Simulation summary

Task: estimate the r2SCAN+rVV10 result for Ga2Al2Ge3SiSe4 in No. 160.
Answer: ρ 4.37 g cm⁻³, energy above the lowest-energy combination of other phases 21 meV atom⁻¹ and atomization energy per atom 3.95 eV per atom

Q: What does r2SCAN+rVV10 give for Tl2BaCdBr2F4 in No. 129?
A: The ρ is 6.75 g cm⁻³, the energy above the lowest-energy combination of other phases is 79 meV atom⁻¹ and the atomization energy per atom is 3.78 eV per atom.

Q: What does r2SCAN meta-GGA give for Cs2BeTi3O8 in No. 4?
A: The ρ is 3.56 g cm⁻³, the energy above the lowest-energy combination of other phases is 50 meV atom⁻¹ and the atomization energy per atom is 5.96 eV per atom.

Task: estimate the r2SCAN meta-GGA result for NaBC in No. 194.
Answer: ρ 2.68 g cm⁻³, energy above the lowest-energy combination of other phases 24 meV atom⁻¹ and atomization energy per atom 5.08 eV per atom

Task: estimate the r2SCAN+rVV10 result for CdSe2O5 in No. 60.
Answer: ρ 4.75 g cm⁻³, energy above the lowest-energy combination of other phases 2 meV atom⁻¹ and atomization energy per atom 3.63 eV per atom

Task: estimate the r2SCAN meta-GGA result for Cu9Al7Te16 in No. 81.
Answer: ρ 5.36 g cm⁻³, energy above the lowest-energy combination of other phases 2 meV atom⁻¹, atomization energy per atom 3.40 eV per atom and DOS at EF 0.27 per eV per atom

Q: What does BEEF-vdW give for Pt5Ag3 in R-3m?
A: The ρ is 16.18 g cm⁻³ and the DOS at EF is 0.90 per eV per atom.

Q: What does r2SCAN+rVV10 give for Al5As3S3 in No. 24?
A: The ρ is 3.08 g cm⁻³, the energy above the lowest-energy combination of other phases is 47 meV atom⁻¹ and the atomization energy per atom is 4.23 eV per atom.

Q: What does r2SCAN meta-GGA give for HfZr2N2Te in No. 194?
A: The ρ is 9.34 g cm⁻³, the energy above the lowest-energy combination of other phases is 241 meV atom⁻¹, the atomization energy per atom is 6.35 eV per atom and the DOS at EF is 0.22 per eV per atom.

Task: estimate the r2SCAN meta-GGA result for Rb2Os2O9 in No. 1.
Answer: ρ 5.08 g cm⁻³, energy above the lowest-energy combination of other phases -11 meV atom⁻¹ and atomization energy per atom 4.62 eV per atom

Q: What does HSE06+D3 give for PtMo12S24 in P3m1?
A: The ρ is 5.66 g cm⁻³ and the energy above the lowest-energy combination of other phases is 48 meV atom⁻¹.

Task: estimate the r2SCAN+rVV10 result for Li2Al2GeTe6 in No. 5.
Answer: ρ 4.47 g cm⁻³, energy above the lowest-energy combination of other phases 22 meV atom⁻¹ and atomization energy per atom 3.30 eV per atom

Q: What does r2SCAN meta-GGA give for Fe2Au3B in No. 11?
A: The ρ is 14.46 g cm⁻³, the energy above the lowest-energy combination of other phases is 107 meV atom⁻¹, the atomization energy per atom is 4.31 eV per atom and the DOS at EF is 0.41 per eV per atom.

Task: estimate the r2SCAN+rVV10 result for Mg3Zn11O14 in No. 8.
Answer: ρ 5.15 g cm⁻³, energy above the lowest-energy combination of other phases 26 meV atom⁻¹ and atomization energy per atom 4.21 eV per atom

Task: estimate the r2SCAN+rVV10 result for Rb2CrSe3 in No. 12.
Answer: ρ 3.89 g cm⁻³, energy above the lowest-energy combination of other phases 60 meV atom⁻¹ and atomization energy per atom 3.30 eV per atom

Task: estimate the r2SCAN+rVV10 result for Co4Zn3Ga7 in P63/mmc.
Answer: ρ 8.15 g cm⁻³, energy above the lowest-energy combination of other phases 74 meV atom⁻¹, atomization energy per atom 3.41 eV per atom and DOS at EF 0.52 per eV per atom

Task: estimate the r2SCAN+rVV10 result for TaSi2N4 in No. 187.
Answer: ρ 6.19 g cm⁻³, atomization energy per atom 6.54 eV per atom and DOS at EF 0.189 per eV per atom

Q: What does r2SCAN meta-GGA give for LiTaSiO5 in No. 62?
A: The ρ is 5.36 g cm⁻³, the energy above the lowest-energy combination of other phases is -8 meV atom⁻¹ and the atomization energy per atom is 6.53 eV per atom.

Task: estimate the r2SCAN+D4 result for Sb3Te4 in No. 166.
Answer: ρ 6.45 g cm⁻³, energy above the lowest-energy combination of other phases 67 meV atom⁻¹ and DOS at EF 0.51 per eV per atom

Task: estimate the r2SCAN meta-GGA result for nepheline (NaAlSiO4).
Answer: ρ 2.68 g cm⁻³, energy above the lowest-energy combination of other phases 6 meV atom⁻¹ and atomization energy per atom 5.93 eV per atom
In experiments on it, the density is 2.62 g/cm³ (nepheline, hexagonal, 294 K).

Task: estimate the r2SCAN+rVV10 result for GdAg8Hg16B7Se32 in P-4.
Answer: ρ 7.28 g cm⁻³, energy above the lowest-energy combination of other phases 74 meV atom⁻¹ and atomization energy per atom 2.91 eV per atom

Q: What does r2SCAN meta-GGA give for TaPd4PtAu4 in No. 65?
A: The ρ is 16.37 g cm⁻³, the energy above the lowest-energy combination of other phases is 0 meV atom⁻¹, the atomization energy per atom is 4.69 eV per atom and the DOS at EF is 0.42 per eV per atom.

Task: estimate the rev-vdW-DF2 result for In4O5(NO3)2 in P2/c.
Answer: ρ 4.86 g cm⁻³

Task: estimate the r2SCAN+rVV10 result for NaSnP in No. 62.
Answer: ρ 3.86 g cm⁻³, energy above the lowest-energy combination of other phases 114 meV atom⁻¹ and atomization energy per atom 3.00 eV per atom